According to r2SCAN, Cs3SiTe3 (C2/m) has a bulk modulus of 13 GPa.

According to r2SCAN, CoIn2Zr6 (P-62m) has a volume of 21.6 Å³/atom.